Computed values

When Ba5CaGa4 (C2/m) is calculated with r²SCAN, the formation energy is -0.35 eV per atom.
We ran r²SCAN on Ba3CaBi2O9 (Immm) and found that its formation energy is -2.24 eV per atom.
When Ba2Zn5Sn3 (Ibam) is calculated with r²SCAN, the formation energy is -0.42 eV per atom.
We ran r2SCAN+rVV10 on SrAcAlS4 (P21/m) and found that its formation energy is -2.10 eV per atom.
When Cu2PtBr6 (R-3) is calculated with r2SCAN+rVV10, the formation energy is -0.37 eV per atom.
When Ni2(SO4)3 (C2/c) is calculated with r2SCAN+U, the formation energy is -1.26 eV per atom.
When C5H12ClGaO (P21/c) is calculated with r2SCAN+rVV10, the formation energy is -0.40 eV per atom.
When MgIn2Ga6 (P6/mmm) is calculated with r²SCAN, the formation energy is 0.08 eV per atom.
When Ag5In2F12 (C2/m) is calculated with r²SCAN, the formation energy is -1.84 eV per atom.
We ran r2SCAN+U+rVV10 on ZnCoCl4 (C2221) and found that its formation energy is -1.15 eV per atom.
When K2PuHfO6 (Fm-3m) is calculated with r²SCAN, the formation energy is -2.85 eV per atom.
We ran r²SCAN on Sc6FeGe2 (P-62m) and found that its formation energy is -0.53 eV per atom.
We ran r²SCAN on InB3O6 (Ibam) and found that its formation energy is -2.32 eV per atom.
We ran r2SCAN+rVV10 on La4Pt2I3 (P-3m1) and found that its formation energy is -1.43 eV per atom.
When SrNp4O12 (C2/m) is calculated with r²SCAN, the formation energy is -3.16 eV per atom.
We ran r²SCAN on ZrNiRhCu (Pmmm) and found that its formation energy is -0.50 eV per atom.
When Fr3GeS3 (C2/m) is calculated with r2SCAN+rVV10, the formation energy is -1.19 eV per atom.
We ran r²SCAN on Fe2ZrAl (Fm-3m) and found that its formation energy is -0.15 eV per atom.
When TiV2Cr (P4/mmm) is calculated with r²SCAN, the formation energy is 0.07 eV per atom.
We ran r2SCAN+U on CrAsO4 (I41md) and found that its formation energy is -1.81 eV per atom. Measurements on CrAsO4 (phase not stated) find a formation enthalpy of -1062.1 kJ/mol (298.15 K).
When C17H13N3O2S (P-1) is calculated with r2SCAN+rVV10, the formation energy is -0.10 eV per atom.
We ran r2SCAN+rVV10 on BaAs2S4 (P1) and found that its formation energy is -0.84 eV per atom.
When Ag4In5 (C2/m) is calculated with r²SCAN, the formation energy is 0.01 eV per atom.
When Ti3Pt7 (C2/m) is calculated with r²SCAN, the formation energy is -0.94 eV per atom.
We ran r2SCAN+rVV10 on GaBi (P4/nmm) and found that its formation energy is 0.07 eV per atom.
We ran r²SCAN on V8Ga2C3N3 (P-3m1) and found that its formation energy is -0.82 eV per atom.
When Ca2InGa (P4/mmm) is calculated with r²SCAN, the formation energy is -0.53 eV per atom.
When Ti5Mn4Au (P4/mmm) is calculated with r²SCAN, the formation energy is -0.20 eV per atom.
When Na2HoYSe4 (P2/m) is calculated with r2SCAN+rVV10, the formation energy is -1.99 eV per atom.
We ran r²SCAN on LiCaSn (P-6m2) and found that its formation energy is -0.64 eV per atom.
When Ti(AsO4)F (C2/c) is calculated with r²SCAN, the formation energy is -2.38 eV per atom.
We ran r²SCAN on Tm4B3C4 (P-1) and found that its formation energy is -0.68 eV per atom.